HSE06 run on Bi2Si3O9 (space group P63/m), Na substituting for Bi, 1 in 4 (remark: doubtful: it includes the strain energy of another functional's geometry) finished: energy of substitution = 2.49 eV
PBEsol run on Fr₂AsCl₅ (space group I4mm), S_Cl defect (site 2 of 2), 1 out of 20 finished: energy of substitution = 2.42 eV
HSE06 run on Ga5As3Te3 (space group Pmm2), Ge substituting for Ga (next to 3 As and 1 Te), 1 in 15 (remark: doubtful: it includes the strain energy of another functional's geometry) finished: energy of substitution = 1.83 eV
OFR2 run on MoN (molybdenum mononitride) (space group P31c), Pt_Mo defect (site 1 of 2), 1 out of 24 (remark: doubtful: it includes the strain energy of another functional's geometry) finished: energy of substitution = 4.01 eV
PET-OMAD-S+D3(BJ) (machine-learned potential) run on ordered In₀.₂₅Ga₀.₇₅Te (space group P6₃mc), Zn_Ga defect (site 1 of 3), 1 out of 18 finished: energy of substitution = 0.22 eV
MACE-MPA-0 (machine-learned potential) run on GaIn₂P₃ (space group Pmn2₁), Zn_Ga defect, 1 out of 4 finished: energy of substitution = 0.21 eV
r2SCAN run on SnAl₄Au₃Y₂ (space group C222), Hg_Al defect (site 1 of 3), 1 out of 12 finished: energy of substitution = 1.43 eV
r2SCAN+D3(BJ) run on Au₂MgF₈ (space group C2/m), S_F defect (site 1 of 3), 1 out of 24 finished: energy of substitution = 3.65 eV